Computed values

| Crystal | Symmetry | System | Functional | Remark | Result |
|---|---|---|---|---|---|
| B1 N1 | - | two-dimensional crystal | PBE0@PBE | - | calculated band gap 6.34 eV |
| H2 Mn1 O2 | - | two-dimensional crystal, ε_biax = +1% in plane | r2SCAN meta-GGA | - | calculated band gap 0.95 eV |
| Ge1 Pt2 | P6₃/mmc | - | DFT-LDA | - | N(E) within ~0.2 eV of EF 0.535 states/eV per atom |
| ordered CdS₀.₂₅Se₀.₂₅Te₀.₅ | - | two-dimensional crystal | DFT-LDA | - | calculated band gap 0.00 eV |
| Al10 Ta1 W1 | P312 | +1.2% [112̄0] uniaxial strain | DFT (PBE) | doubtful | N(E) within ~0.4 eV of EF 0.299 states/eV per atom |
| Co1 Fe1 Ni4 Pt2 | Pmmm | under biaxial strain of +1.6% in the (001) plane | DFT (PBE) | - | N(E) within ~0.2 eV of EF 1.191 states/eV per atom; DOS spin polarization near EF -66.12 %; maximum local spin moment 2.916 μB |
| ordered Hf₀.₅Ti₀.₅Si | Cmmm | - | MS2 | - | N(E) within ~0.2 eV of EF 0.487 states/eV per atom |
| CdSnO3 | C2/m | - | MACE-MPA-0 (machine-learned potential) | - | average volume per atom 14.5 Å3/atom |